DFT results

Calculations on Ta_Ga in monoclinic gallium oxide (ground-state configuration in each charge state) with r²SCAN (remark: not checked against measurements) yield a lowest principal value of the elastic dipole (positive if it expands the crystal) (charge +2, Fermi level at the valence band top) of 4.4 eV, a middle principal value of the elastic dipole (positive if it expands the crystal) (charge +2, Fermi level at the valence band top) of 8.1 eV and a highest principal value of the elastic dipole (positive if it expands the crystal) (charge +2, Fermi level at the valence band top) of 8.4 eV.
Calculations on a C_O-Ti_Hf pair in ferroelectric orthorhombic hafnium oxide (ground-state configuration in each charge state) with HSE (remark: the pair may not be bound; the supercell may bias an open shell's anisotropy; not checked against measurements) yield a lowest principal value of the elastic dipole (positive if it expands the crystal) (charge -3, Fermi level at the valence band top) of 7.3 eV, a middle principal value of the elastic dipole (positive if it expands the crystal) (charge -3, Fermi level at the valence band top) of 17.4 eV and a highest principal value of the elastic dipole (positive if it expands the crystal) (charge -3, Fermi level at the valence band top) of 21.5 eV.
Calculations on Hg_C in cubic diamond (carbon) (ground-state configuration in each charge state) with HSE (remark: the spin is unsure) yield a lowest principal value of the elastic dipole (positive if it expands the crystal) (charge 0) of 43.1 eV, a middle principal value of the elastic dipole (positive if it expands the crystal) (charge 0) of 43.6 eV and a highest principal value of the elastic dipole (positive if it expands the crystal) (charge 0) of 58.9 eV.
With r²SCAN, we obtain for Si_Cu in khatyrkite (copper dialuminide) (remark: not checked against measurements) a lowest principal value of the elastic dipole (positive if it expands the crystal) of 1.8 eV, a middle principal value of the elastic dipole (positive if it expands the crystal) of 1.8 eV and a highest principal value of the elastic dipole (positive if it expands the crystal) of 4.9 eV.
With HSE, we obtain for a W_In-Vac_Zn pair in IGZO (InGaZnO4) (space group P2/m) (cation-ordered supercell, global-minimum configuration found per charge state) (remark: the supercell may bias an open shell's anisotropy; not checked against measurements) a lowest principal value of the elastic dipole (positive if it expands the crystal) (charge +2, Fermi level at the valence band top) of -10.6 eV, a middle principal value of the elastic dipole (positive if it expands the crystal) (charge +2, Fermi level at the valence band top) of -0.3 eV and a highest principal value of the elastic dipole (positive if it expands the crystal) (charge +2, Fermi level at the valence band top) of 9.1 eV.
Calculations on O_i in bixbyite yttrium oxide (ground-state configuration in each charge state) with DD-r2SCAN (remark: not checked against measurements) yield a lowest principal value of the elastic dipole (positive if it expands the crystal) (charge 0) of 1.9 eV, a middle principal value of the elastic dipole (positive if it expands the crystal) (charge 0) of 7.8 eV and a highest principal value of the elastic dipole (positive if it expands the crystal) (charge 0) of 11.5 eV.
Calculations on Co_Hf in HZO (HfZrO4) (space group Pc) (chemically ordered alloy, most stable configuration at every charge state) with r²SCAN (remark: the supercell may bias an open shell's anisotropy; not checked against measurements) yield a lowest principal value of the elastic dipole (positive if it expands the crystal) (charge -2, Fermi level at the valence band top) of -1.1 eV, a middle principal value of the elastic dipole (positive if it expands the crystal) (charge -2, Fermi level at the valence band top) of 5.1 eV and a highest principal value of the elastic dipole (positive if it expands the crystal) (charge -2, Fermi level at the valence band top) of 6.1 eV.
Calculations on Au_Si in 4H-silicon carbide (ground-state configuration in each charge state) with r²SCAN (remark: not checked against measurements) yield a lowest principal value of the elastic dipole (positive if it expands the crystal) (charge -1, Fermi level at the valence band top) of 8.9 eV, a middle principal value of the elastic dipole (positive if it expands the crystal) (charge -1, Fermi level at the valence band top) of 8.9 eV and a highest principal value of the elastic dipole (positive if it expands the crystal) (charge -1, Fermi level at the valence band top) of 22.5 eV.
With DD-r2SCAN, we obtain for Al on Sn's site in rutile SnO2 (space group P42/mnm) (in its lowest form at each charge) (remark: the supercell may bias an open shell's anisotropy; not checked against measurements) a lowest principal value of the elastic dipole (positive if it expands the crystal) (charge 0) of -14.3 eV, a middle principal value of the elastic dipole (positive if it expands the crystal) (charge 0) of -12.5 eV and a highest principal value of the elastic dipole (positive if it expands the crystal) (charge 0) of -2.3 eV.
Calculations on an O_i-O_i pair in β-silicon nitride (space group P6_3/m) (ground-state configuration in each charge state) with DD-r2SCAN (remark: not checked against measurements) yield a lowest principal value of the elastic dipole (positive if it expands the crystal) (charge -2, Fermi level at the valence band top) of 7.0 eV, a middle principal value of the elastic dipole (positive if it expands the crystal) (charge -2, Fermi level at the valence band top) of 15.3 eV and a highest principal value of the elastic dipole (positive if it expands the crystal) (charge -2, Fermi level at the valence band top) of 35.2 eV.
With GGA-PBEsol, we obtain for C_i in tungsten (W) (in the energetically most favorable arrangement on its migration route) (remark: this method missed its lab check) a lowest principal value of the elastic dipole (positive if it expands the crystal) of 9.4 eV, a middle principal value of the elastic dipole (positive if it expands the crystal) of 9.4 eV and a highest principal value of the elastic dipole (positive if it expands the crystal) of 30.0 eV.
Calculations on a Cu_Ga-H_i pair in gallium arsenide (GaAs) (ground-state configuration in each charge state) with DD-r2SCAN yield a lowest principal value of the elastic dipole (positive if it expands the crystal) (charge 0) of -1.9 eV, a middle principal value of the elastic dipole (positive if it expands the crystal) (charge 0) of 4.5 eV and a highest principal value of the elastic dipole (positive if it expands the crystal) (charge 0) of 5.1 eV.
Calculations on a Ta_Zr-Vac_Zr pair in monoclinic zirconia (space group P2_1/c) (in the energetically most favorable arrangement on its migration route) with GGA-PBEsol (remark: a rival form or path lies close; not checked against measurements) yield a lowest principal value of the elastic dipole (positive if it expands the crystal) (charge -3, Fermi level at the valence band top) of -1.1 eV, a middle principal value of the elastic dipole (positive if it expands the crystal) (charge -3, Fermi level at the valence band top) of 0.2 eV and a highest principal value of the elastic dipole (positive if it expands the crystal) (charge -3, Fermi level at the valence band top) of 13.4 eV.
Calculations on a C_O-Vac_O pair in α-beryllium oxide (in the energetically most favorable arrangement on its migration route) with GGA-PBEsol (remark: a rival form or path lies close; not checked against measurements) yield a lowest principal value of the elastic dipole (positive if it expands the crystal) (charge 0) of 7.5 eV, a middle principal value of the elastic dipole (positive if it expands the crystal) (charge 0) of 14.5 eV and a highest principal value of the elastic dipole (positive if it expands the crystal) (charge 0) of 15.7 eV.
Calculations on Be on Si's site in diamond cubic Si (space group Fd-3m) (in its lowest form at each charge) with HSE (remark: the spin is unsure) yield a lowest principal value of the elastic dipole (positive if it expands the crystal) (charge 0) of -6.1 eV, a middle principal value of the elastic dipole (positive if it expands the crystal) (charge 0) of -6.1 eV and a highest principal value of the elastic dipole (positive if it expands the crystal) (charge 0) of 1.4 eV.
Calculations on Al_i in quartz (silica) (space group P3_221) (in the energetically most favorable arrangement on its migration route) with r²SCAN (remark: a rival form or path lies close; not checked against measurements) yield a lowest principal value of the elastic dipole (positive if it expands the crystal) (charge +3, Fermi level at the valence band top) of -2.5 eV, a middle principal value of the elastic dipole (positive if it expands the crystal) (charge +3, Fermi level at the valence band top) of -0.8 eV and a highest principal value of the elastic dipole (positive if it expands the crystal) (charge +3, Fermi level at the valence band top) of 0.0 eV.
With HSE, we obtain for As on O's site in α-Al2O3 (space group R-3c) (in its lowest form at each charge) (remark: not checked against measurements) a lowest principal value of the elastic dipole (positive if it expands the crystal) (charge +1, Fermi level at the valence band top) of 21.3 eV, a middle principal value of the elastic dipole (positive if it expands the crystal) (charge +1, Fermi level at the valence band top) of 27.7 eV and a highest principal value of the elastic dipole (positive if it expands the crystal) (charge +1, Fermi level at the valence band top) of 44.9 eV.
With r²SCAN, we obtain for Tc on Ga's site in wurtzite GaN (space group P63mc) (in its lowest form at each charge) (remark: not checked against measurements) a lowest principal value of the elastic dipole (positive if it expands the crystal) (charge +1, Fermi level at the valence band top) of 0.9 eV, a middle principal value of the elastic dipole (positive if it expands the crystal) (charge +1, Fermi level at the valence band top) of 6.0 eV and a highest principal value of the elastic dipole (positive if it expands the crystal) (charge +1, Fermi level at the valence band top) of 7.3 eV.
Calculations on Cr on Al's site in wurtzite AlN (space group P63mc) (in its lowest form at each charge) with HSE (remark: not checked against measurements) yield a lowest principal value of the elastic dipole (positive if it expands the crystal) (charge 0) of 0.7 eV, a middle principal value of the elastic dipole (positive if it expands the crystal) (charge 0) of 3.3 eV and a highest principal value of the elastic dipole (positive if it expands the crystal) (charge 0) of 7.6 eV.
Calculations on Ti_Si in disilicon dinitride oxide (Si2N2O) (space group Cmc2_1) (ground-state configuration in each charge state) with HSE (remark: not checked against measurements) yield a lowest principal value of the elastic dipole (positive if it expands the crystal) (charge 0) of 4.6 eV, a middle principal value of the elastic dipole (positive if it expands the crystal) (charge 0) of 8.7 eV and a highest principal value of the elastic dipole (positive if it expands the crystal) (charge 0) of 10.1 eV.
With r²SCAN, we obtain for Mo on Cu's site next to a vacancy of Cu in Cu (space group Fm-3m) (in the lowest form on its migration path) (remark: a rival form or path lies close; the same calculation in PBEsol missed its lab check) a lowest principal value of the elastic dipole (positive if it expands the crystal) of 1.3 eV, a middle principal value of the elastic dipole (positive if it expands the crystal) of 1.3 eV and a highest principal value of the elastic dipole (positive if it expands the crystal) of 2.0 eV.
With DD-r2SCAN, we obtain for a Cl_O-H_i pair in cuprous oxide (Cu2O) (space group Pn-3m) (ground-state configuration in each charge state) (remark: the supercell may bias an open shell's anisotropy; not checked against measurements) a lowest principal value of the elastic dipole (positive if it expands the crystal) (charge -1, Fermi level at the valence band top) of -5.6 eV, a middle principal value of the elastic dipole (positive if it expands the crystal) (charge -1, Fermi level at the valence band top) of -2.2 eV and a highest principal value of the elastic dipole (positive if it expands the crystal) (charge -1, Fermi level at the valence band top) of 2.5 eV.
Calculations on Li_Co in epsilon-cobalt monosilicide with r²SCAN (remark: not checked against measurements) yield a lowest principal value of the elastic dipole (positive if it expands the crystal) of 2.5 eV, a middle principal value of the elastic dipole (positive if it expands the crystal) of 2.5 eV and a highest principal value of the elastic dipole (positive if it expands the crystal) of 5.2 eV.
With HSE, we obtain for a N_O-Vac_La pair in hexagonal lanthanum oxide (space group P-3m1) (ground-state configuration in each charge state) (remark: not checked against measurements) a lowest principal value of the elastic dipole (positive if it expands the crystal) (charge +2, Fermi level at the valence band top) of 2.9 eV, a middle principal value of the elastic dipole (positive if it expands the crystal) (charge +2, Fermi level at the valence band top) of 3.8 eV and a highest principal value of the elastic dipole (positive if it expands the crystal) (charge +2, Fermi level at the valence band top) of 8.8 eV.